Computed values

[rev-vdW-DF2] reaction Mo(CH3NCH2)(N(CH3)2)* → Mo(N(CH3)2)* + CH3NCH2* on Si-terminated tetragonal MoSi2(112) (remark: this method puts whole depositions too far uphill): reaction energy with each species adsorbed separately = 0.50 eV